First-principles data

TaFePd6 intermetallic (space group P4/mmm) by r²SCAN -> crystallographic density Dx 12.3 g/cm³
silver copper tin sulfide AgCuSn2S4 (space group Fmm2) by r²SCAN -> crystallographic density Dx 4.89 g/cm³